Calculated properties

1. the gas-phase reaction Sc(SiMe3)Cl2 → ScCl2 + SiMe3: r2SCAN-D4//PBE0-D3(BJ) (remark: not checked against measurements) bond dissociation enthalpy (BDE) at 298 K 199.8 kJ mol⁻¹
2. gaseous bis(1-dimethylamino-2-methyl-2-propoxo)nickel (Ni(dmamp)2), Ni atom (bonded to 2 O and 2 N), isolated molecule: r2SCAN+rVV10 bond length d(Ni-O) 1.83 Å, bond length d(Ni-N) 1.92 Å
3. (101)-oriented α-cristobalite SiO₂ with a single-silanol surface concentration of 4.9 × 10¹⁴ cm⁻², Al atom (in C4H10AlO4; bonded to O and C, and to 2 O of the surface) of the adsorbed product of the step O-AlMe(OiPr)* + O3 → O-Al(OiPr)(CH2-OOOH)* (earlier: AlMe2(OiPr) monomer binds at O-H and loses Me as CH4), coverage 0.61 per nm²: HSE06 ΔSCF on r2SCAN+rVV10 geometries (remark: its lab check passed, but had no case like this; its calibration, in a metal, may not carry over; the product may have lower forms) E_B(Al 2p3/2) (adsorbate-free surface E_vac = 0, calibrated to one experimental line) 79.69 eV
4. diamond cubic Si (Fd-3m), W migration by the interstitial mechanism, path: the lowest for long-range travel, charge 0: DFT-HSE06 (remark: a change of spin could lower the barrier; the same calculation in r2SCAN missed its lab check) volume of migration, defined as +∂E_m/∂p 16.1 Å³, strain derivative of the migration barrier for biaxial strain in the (001) plane (tensile positive), minimum over orientations -138 meV/%, dE_m/dε for in-plane biaxial strain, (001) plane (ε > 0 in tension, max. over orientations) -95 meV/%, smallest signed change in migration barrier per unit tensile strain over all orientations, uniaxial stress along [110] -79 meV/%, maximum strain derivative of the migration barrier over orientations, uniaxial stress along [110] (tensile strain positive) -9 meV/%
5. Al₃Sc, {100}-microfaceted close-packed step (A step) on the (111) surface, L12 structure, unreconstructed, one layer high, from the vicinal (112) surface with terraces 6.7 Å wide, second lowest-energy edge termination in PBEsol at midway chemical potentials, whose least coordinated atom is Al with 7 neighbours, with 0.33 fewer Sc atoms per period than the crystal and its terraces would have: LDA on rescaled PBEsol geometries (remark: the same calculation in r2SCAN+rVV10 missed its lab check) E_step per period (μ halfway between the pure-element limits) 804 meV, step energy per unit length at chemical potentials midway between the pure-element limits 140.8 meV/Å, step formation energy per period in the Al-rich limit (μ_Al of pure Al) 472 meV, step formation energy per period in the Sc-rich limit (μ_Sc of pure Sc) 1136 meV
6. gas-phase dissociation Y(MeCp)3⁺ → Y(MeCp)2⁺ + MeCp: ωB97M-V//ωB97X-D3(BJ) (remark: not checked against measurements) dissociation energy at 0 K 1.71 eV
7. gas-phase electron–OsBr₂ collision process yielding the OsBr⁺ fragment ion, a neutral Br atom and 2 free electrons: CCSD(T)//ωB97X-D3(BJ) (remark: not checked against measurements; includes a large, rough spin-orbit shift) thermochemical threshold at 0 K 11.98 eV
8. bare Ir(111) slab, C atom (bonded to H, 2 C and Pt) of intact adsorbed Pt(MeCp)Me3, coverage 0.98 per nm²: PBEsol ΔSCF on r2SCAN+rVV10 geometries (remark: its lab check passed, but had no case like this) C 1s core-level binding energy relative to E_F (calibrated against one experimental peak) 284.09 eV